First-principles data

With r2SCAN on HSE06 geometries, we obtain for Cl on O's site next to Hf on Al's site in alpha-Al2O3 (R-3c) (charge +1, spin 1/2, about C1 symmetry, nucleus: O with 3 Al at 1.81 to 1.96 Å and 1 Hf at 2.01 Å, 2.01 Å from the atom with the most spin) (remark: in a test radical the isotropic part was over 25% off the all-electron value) an a_iso(¹⁷O) of -4.10 MHz and a uniaxial hyperfine constant b of the oxygen-17 nucleus (A∥ = a + 2b) of -6.43 MHz.
With PBEsol on HSE06 geometries, we obtain for sulfur replacing oxygen paired with carbon replacing oxygen (SO–CO) in alpha-quartz SiO₂ (P3₂21) (charge +1, spin 1/2, about C1 symmetry, nucleus: O with 2 Si at 1.58 to 1.63 Å, 3.98 Å from the atom with the most spin) an a_iso(¹⁷O) of -5.06 MHz, a uniaxial hyperfine constant b of the oxygen-17 nucleus (A∥ = a + 2b) of -2.61 MHz, a ¹⁷O quadrupolar coupling constant C_Q of -5.07 MHz and a spin-up minus spin-down electron count in the atom's Voronoi cell of 0.015 electrons.
With PBEsol on HSE06 geometries, we obtain for tin replacing gallium paired with calcium replacing gallium (SnGa–CaGa) in monoclinic Ga₂O₃ (charge +1, spin 1/2, on the Ga site with 6 O at a mean 2.00 Å and the Ga site with 6 O at a mean 2.00 Å, about C1 symmetry, nucleus: O with 2 Ga at 1.90 to 2.06 Å and 1 Ca at 2.30 Å, with the most spin) an a_iso(¹⁷O) of -24.5 MHz, a uniaxial hyperfine constant b of the oxygen-17 nucleus (A∥ = a + 2b) of -74.7 MHz, a ¹⁷O quadrupolar coupling constant C_Q of -6.85 MHz and a spin-up minus spin-down electron count in the atom's Voronoi cell of 0.511 electrons.
With PBEsol on HSE06 geometries, we obtain for S on O's site next to interstitial H in monoclinic HfO2 (P21/c) (charge 0, spin 1/2, on the O site with 3 Hf at a mean 2.08 Å, about C1 symmetry, nucleus: O with 3 Hf at 2.05 to 2.13 Å and 1 H at 2.20 Å, 2.2 Å from the atom with the most spin) (remark: this charge is never the stable one) an a_iso(¹⁷O) of -20.4 MHz, a uniaxial hyperfine constant b of the oxygen-17 nucleus (A∥ = a + 2b) of -7.04 MHz, a ¹⁷O quadrupolar coupling constant C_Q of 0.87 MHz and a spin-up minus spin-down electron count in the atom's Voronoi cell of 0.043 electrons.
Calculations on yttrium replacing hafnium paired with magnesium replacing hafnium (YHf–MgHf) in ordered Hf₀.₅Zr₀.₅O₂ (Pc) (polar orthorhombic phase, Hf and Zr in alternate (001) planes, charge 0, spin 1/2, about C1 symmetry, nucleus: O with 2 Zr at 2.03 to 2.06 Å and 1 Y at 2.25 Å, 2.66 Å from the atom with the most spin) with HSE06 (remark: a lower, rearranged state exists) yield an a_iso(¹⁷O) of -5.48 MHz, a uniaxial hyperfine constant b of the oxygen-17 nucleus (A∥ = a + 2b) of -4.63 MHz, a ¹⁷O quadrupolar coupling constant C_Q of 1.07 MHz, an asymmetry parameter η of 0.35, a spin-up minus spin-down electron count in the atom's Voronoi cell of 0.025 electrons and a local s-channel spin population (PAW-sphere projection) of 0.001 electrons.
With HSE06, we obtain for Mo on Zr's site in monoclinic ZrO2 (P21/c) (charge -1, spin 3/2, about C1 symmetry, nucleus: O with 2 Zr at 2.00 to 2.13 Å and 1 Mo at 2.03 Å, 2.03 Å from the atom with the most spin) an a_iso(¹⁷O) of 1.12 MHz, a uniaxial hyperfine constant b of the oxygen-17 nucleus (A∥ = a + 2b) of 1.75 MHz, a ¹⁷O quadrupolar coupling constant C_Q of -1.39 MHz, an asymmetry parameter η of 0.50, a spin-up minus spin-down electron count in the atom's Voronoi cell of 0.088 electrons and a local s-channel spin population (PAW-sphere projection) of -0.001 electrons.
Calculations on scandium replacing magnesium paired with fluorine replacing oxygen (ScMg–FO) in periclase (MgO) (charge +1, spin 1/2, about C2v symmetry, nucleus: O with 5 Mg at 2.10 to 2.17 Å and 1 Sc at 2.12 Å, 2.12 Å from the atom with the most spin, mean of 2 alike) with r2SCAN on HSE06 geometries (remark: in a test radical the isotropic part was over 25% off the all-electron value) yield an a_iso(¹⁷O) of 1.36 MHz and a uniaxial hyperfine constant b of the oxygen-17 nucleus (A∥ = a + 2b) of -0.41 MHz.
Calculations on a silicon vacancy (VSi) in HfSiO₄ (I4₁/amd) (charge +2, spin 2, about Cs symmetry, nucleus: O with 2 Hf at 2.08 to 2.13 Å and 1 O at 2.20 Å, with the most spin) with r2SCAN on HSE06 geometries (remark: a lower, rearranged state exists; the state is in doubt; in a test radical the isotropic part was over 25% off the all-electron value) yield an a_iso(¹⁷O) of -26.3 MHz and a uniaxial hyperfine constant b of the oxygen-17 nucleus (A∥ = a + 2b) of -31.5 MHz.